First-principles data

r2SCAN shifted to the HSE06 gap predicts that SrLa4Al4TiO15 (space group #65) has a long-wavelength refractive index of 2.05, a clamped-ion dielectric permittivity ε(∞) of 4.21, a refractive index at a wavelength of 589 nm of 2.09, a static electronic birefringence of 0.011, a Δn(589 nm) of 0.013 and an Abbe number (νd) of 37.

r2SCAN+rVV10 shifted to the HSE06 gap gives RbNaRhCl6 (space group #149) a long-wavelength refractive index of 1.97, a clamped-ion dielectric permittivity ε(∞) of 3.87, a refractive index at a wavelength of 589 nm of 1.98, a static electronic birefringence of 0.143, a Δn(589 nm) of 0.338 and a direct optical absorption onset E_onset at 1 μm⁻¹ of 1.54 eV.